First-principles data

| crystal | symmetry | functional | electron effective mass in the ab plane [m_e] | electron effective mass along c [m_e] |
|---|---|---|---|---|
| CsLuS2 | R-3m, #166 | r2SCAN+rVV10 | 0.41 | 0.54 |